DFT results

| crystal | symmetry | system | theory | lowest ω<sub>opt</sub>(Γ) (< 0 if imaginary) [cm⁻¹] |
|---|---|---|---|---|
| α-WSi<sub>2</sub> | - | -0.8% isotropic strain within the (001) plane | MACE-MPA-0 (machine-learned potential) | 252.4 |
| TaAs | I4<sub>1</sub>md | - | rev-vdW-DF2 | 120.8 |
| PbHfSrBaO<sub>6</sub> | F-43m | - | DFT (r2SCAN) | -149.5 |
| WC-type VN | - | - | PET-OMat-S (machine-learned potential) | 569.4 |